ordered Sc$_{0.5}$In$_{0.5}$N (space group C2/m), +2.25% biaxial strain in the (001) plane; DFT-LDA; average in-plane stress (σ$_{xx}$ + σ$_{yy}$)/2 (tensile > 0): 9.135 GPa
TiWTe$_8$ (space group P422), +2.4% biaxial strain in the (001) plane; DFT (PBEsol); average in-plane stress (σ$_{xx}$ + σ$_{yy}$)/2 (tensile > 0): 2.088 GPa
ordered Ge$_{1.5}$Si$_{1.5}$N$_4$ (space group P$\bar{6}$), -0.75% biaxial strain in the (0001) plane; DFT (PBEsol); average in-plane stress (σ$_{xx}$ + σ$_{yy}$)/2 (tensile > 0): -3.532 GPa
Ge$_2$Sb$_2$Se$_2$Te$_3$ (space group Cm), +1.5% biaxial strain in the (001) plane; DFT-LDA; average in-plane stress (σ$_{xx}$ + σ$_{yy}$)/2 (tensile > 0): 1.912 GPa